First-principles data

| Formula | Case | Functional | Remark | Result |
|---|---|---|---|---|
| rutile TiO2 with 1 Ti replaced by Sc and 1 interstitial hydrogen in a supercell of 16 formula units | lowest arrangement found, stress-free, space group P1, the ideal rutile cell's axes a ≤ b, single domain at 0 K and fixed strain | LDA | the same calculation in r2SCAN+rVV10 missed its lab check; the rutile cell can't hold a distortion that may lower it; functionals disagree on how polar it is; the cell is polar, so this may be a frozen ferroelectric's response; undoped rutile TiO2 comes out much too soft | lowest principal static dielectric constant 113; second-largest principal static dielectric constant 141; largest principal static dielectric constant 259 |
| hydroxylated m-HfO2(-111) (2.3 terminal OH and 2.3 μ-OH per nm²) | band of the antisymmetric Hf-O stretch of O bonded to C and two Hf (mixed with the skeletal bend at Hf bonded to seven O; one mode per cell) at the reacting site after the step O-H* + Hf(OMe)4 → O-Hf(OMe)3* + MeOH, 1.3 nm² cell | GGA-PBEsol | such values missed their lab check in r2SCAN+rVV10; the product may have lower forms; less sure, as it couples to atoms that were held | harm. freq. 473 cm^-1 |
| bare (111) face of copper | reaction HfCl4 → HfCl3* + Cl* at a full inhibitor layer of hexafluoroacetylacetone (enol) (bound by Hhfac → C5HO2F6* + ½ H2; 2.7 per nm²), less one molecule per cell,, 1.48 nm² cell, gas at 10 Pa | transition-state theory on r²SCAN+rVV10 | not checked against measurements; the inhibitors move aside, over an unknown barrier; with estimated vibrations | Arrhenius activation energy E_a with the adsorbed state as initial state, T = 250 °C 0.27 eV; base-10 logarithm of the Arrhenius A factor for reaction from the adsorbed precursor state in s⁻¹ at 250 °C 13.1; decadic logarithm of the rate coefficient in s⁻¹ for reaction out of the adsorbed state at 250 °C 10.5; base-10 logarithm of the reverse rate coefficient in s⁻¹ at 250 °C 10.9; log10 of the forward rate per site in s⁻¹ at 250 °C, ignoring the reverse reaction 4.1 |
| hydrogenated amorphous silicon carbide (a-SiC:H, 42 at.% H, Si40C44H60 cell) | one CO2 molecule, at one cell's bottleneck, centred 1.55 Å from the nearest atom of the undisturbed glass, closest contact O to H 1.92 Å | transition-state theory on r²SCAN+rVV10 | not checked against measurements; the glass is a bond-switching model; for the intact gas, which may also react with the glass; uncertain by an order of magnitude or more; a real film may be far more permeable | decimal logarithm of the permeability P (mol m⁻¹ s⁻¹ Pa⁻¹) of that simulation cell in the dilute-gas limit at 25 °C -53.0; decimal logarithm of the permeability P (mol m⁻¹ s⁻¹ Pa⁻¹) of that simulation cell in the dilute-gas limit at 200 °C -39.3; decimal logarithm of the permeability P (mol m⁻¹ s⁻¹ Pa⁻¹) of that simulation cell in the dilute-gas limit at 400 °C -32.3 |
| OH adlayer on the Al/Rh-terminated RhAl(110) surface | 1.01 nm² cell | optB88-vdW//rev-vdW-DF2 | not checked against measurements; the surface itself rearranges | mean formation energy per adsorbate at 9.9 per nm², against H2O(g) and H2(g) -0.85 eV; mean formation energy per adsorbate at 11.9 per nm², against H2O(g) and H2(g) -0.86 eV; mean formation energy per adsorbate at 13.8 per nm², against H2O(g) and H2(g) -0.82 eV |
| an N vacancy near the interface of Si4O5N2 on Si(001) | 1.0 Å into the amorphous Si4O5N2 from interface 2, at a site bonded to 3 Si | HSE | one site in one model; one charge is only metastable; the defect moves or rebonds away from this site; this method missed its lab check | defect level (0/-1) above E_V of silicon 1.26 eV; separation of the Si conduction-band bottom from the 0/-1 charge-state transition level, E_CBM − ε -0.13 eV; thermodynamic charge-state transition energy (0/-1) measured from the valence band top of amorphous Si4O5N2 3.50 eV; conduction band minimum of amorphous Si4O5N2 minus the (0/-1) charge transition level 2.50 eV |
| decomposition of an adsorbed EtCp ligand to adsorbed cyclo[C(CHCH3)CHCHCHCH] and adsorbed H on Rh(211) | - | harmonic transition-state theory on optB88-vdW//rev-vdW-DF2 | the same calculation in rev-vdW-DF2 missed its lab check on barriers | lg(k_fwd/s⁻¹) at 200 °C 9.1; lg(k_fwd/s⁻¹) at 300 °C 9.8; lg(k_fwd/s⁻¹) at 400 °C 10.2; common logarithm of the rate constant of the back reaction in s⁻¹ per site, at 300 °C and unit coverages 6.0 |
| silicon | nitrogen on a lattice site (N_Si), charge +1, no free-carrier scattering, 1e20 defects/cm³ | HSE06 (partly with r²SCAN force constants) + T-matrix and Boltzmann transport | the same calculation in r2SCAN missed its lab check on dopants that give free carriers | κ_L at 200 K 217 W/m·K; κ_L at 400 K 93.8 W/m·K; κ_L at 600 K 61.1 W/m·K |
| a Ge dangling bond (backed by three Ge) with added H near the interface of GeO2 on Ge(001) (model 2) | 0.0 Å into the Ge from interface 2 | HISS | one site in one model; a lower structure may be missing; not checked against measurements | binding energy of H relative to a free H atom (positive if bound), charge state 0 before and after binding 3.16 eV; E_b vs. free H atom (E_F = E_V of Ge, positive if bound) 3.16 eV; H detachment energy to a free atom (electron chemical potential at Ge midgap, positive if bound) 2.96 eV; energy required to remove H as a free atom with E_F at the bottom of the Ge conduction band 2.49 eV |
| reaction HfF4(C2H4)(g) + e⁻ → HfF4(g) + C2H4⁺(g) + 2e⁻ | - | B2GP-PLYP-D3(BJ)//ωB97X-D3(BJ) | not checked against measurements | 0 K thermochemical threshold energy 10.66 eV |
| glassy MgSiO3 | reaction Si-O + NH3 → Si-NH2 + H-O of one molecule with one Si-O bond, at one 1.65 Å bond picked for a low transition state, with the attacked Si bonded to 4 O, and the leaving O to 1 Si and 2 Mg at angles of 93° and 113° to the bond | rev-vdW-DF2 on r²SCAN+rVV10 geometries | barely checked against measurements; a learned potential made the glass; other bonds change too; probably about 0.2 eV too low, to judge by coupled cluster on molecules; the search is unsure in glasses with a metal; the highest of 2 saddles; includes the molecule's move from another atom, where it may react more easily | barrier to reaction from the molecule's energetically most favourable state beside the bond 1.76 eV |
| aqueous conversion of [Zn(C3H5NO2S)(H2O)2] (distorted trigonal bipyramidal, singlet, ligand bound by 1 amine N, 1 carboxyl O and 1 thiol S) to [Zn(C3H5NO2S)(H2O)3] (trigonal bipyramidal, singlet, ligand bound by 1 amine N and 1 thiol S) | balanced by liquid water; ligand, in any protonation state: L-cysteinate | r²SCAN-D4/SMD//B3LYP-D4 with no outer waters | not checked against measurements | standard free energy change ΔG° at 25 °C 6.3 kJ/mol |